First-principles data

According to r2SCAN, Sc$_{5}$Mg$_{4}$Hf (P4/mmm) has a magnetic moment per atom of 0.00 Bohr magnetons per atom.

At the r2SCAN+U level, Ba$_{3}$NiIr$_{2}$O$_{9}$ (P6$_{3}$/mmc) shows a magnetic moment per atom of 0.40 Bohr magnetons per atom.

At the r2SCAN level, Ag3AlF8 (P1) shows a magnetic moment per atom of 0.00 Bohr magnetons per atom.

According to r2SCAN, TiV$_{3}$Mn$_{4}$ (Pmmm) has a magnetic moment per atom of 0.18 Bohr magnetons per atom.